1. amorphous In-Ga-Zn oxide (In:Ga:Zn = 1:4:1), O atom (bonded to 2 In and 1 Ga at 1.87 to 2.16 Å), defect-free, quenched sample 6: LAK on r2SCAN geometries (remark: such values missed their lab check; a learned potential made the glass) quadrupole coupling C_Q of ¹⁷O 5.01 MHz
2. WSi₂ (I4/mmm, tetragonal), fluorine interstitial defect, lowest-energy site, F referenced to gas-phase F₂: PBEsol on rescaled r2SCAN geometries (remark: not checked against measurements) solution energy (without zero-point energy) 2.92 eV, solution energy (with zero-point energy from r2SCAN) 2.97 eV
3. surface reaction RhH(CO)₄_ads → Rh(CO)₄_ads + H_ads on Rh(111) with 9.9 × 10¹⁴ cm⁻² of preadsorbed H, 1.01 nm² surface supercell: harmonic transition-state theory on r2SCAN+rVV10//rev-vdW-DF2 (remark: the same calculation in rev-vdW-DF2 missed its lab check on clean surfaces' barriers; the slab's lower magnetic state isn't used; may be too fast, as any rise to the separated fragments isn't counted) log10 of the reaction probability per collision from the gas (300 °C, if the layer doesn't block it) 0.0
4. AbA BaB AbA BaB polytype of 4-layer MoSe₂, stacking listed bottom to top, anions in uppercase: rev-vdW-DF2 (remark: not checked against measurements; sensitive to the choice of valence shells) interlayer binding energy (per interface) 22.99 meV/Å²
5. monoclinic Ga₂O₃, osmium substituting for gallium, S = 3/2 center of charge +2 and roughly Cs symmetry, on the Ga site coordinated by 6 O at 2.00 Å on average: DD-PBE0 on HSE06 geometries net spin on all the Ga atoms 0.07 electrons, net spin on all the O atoms 0.83 electrons, net spin on all the Os atoms 2.10 electrons
6. bare (0001)-oriented Co, band of the Mo-O stretch of O bonded to Co and Mo (one mode per cell) at the reacting site after the step MoO2Cl2 → MoO2Cl* + Cl*, 0.8 nm² supercell: rev-vdW-DF2 (remark: the product may have lower forms) mean length of the stretching bonds 1.772 Å
7. aqueous cleavage of the Hf-O bond of Hf(OH)3-OAl(OH)2(H2O) (a cluster model of doped or mixed HfO2) by water, 3 extra explicit H2O, pure water, hydrolysis reaction: LC-ωPBE-D3(BJ)/SMD//B3LYP-D4 (remark: this method missed its lab check; the change with temperature is unreliable; the metal has fewer neighbors than in many solids, so may react far more easily than its film; the metal may hold too few waters; ωB97M-V's barriers on metals are below measured ones; forms with a further bridge, which can be much lower, were left out) log10 of the Eyring rate per bond in s⁻¹ (80 °C, in pure water) 3.9, log10 of the Eyring rate per bond in s⁻¹ (160 °C, in pure water) 5.2
8. WC (P-6m2), S migration by the interstitial mechanism, at rest S takes a site of C and pushes that atom out: r2SCAN+rVV10 on rescaled r2SCAN geometries (remark: not checked against measurements; the small cell strains the saddle, raising its energy; a lower path may have been missed) migration barrier for diffusion in three dimensions (without zero-point energy) 5.10 eV, migration barrier for diffusion in three dimensions (with zero-point energy from r2SCAN) 5.10 eV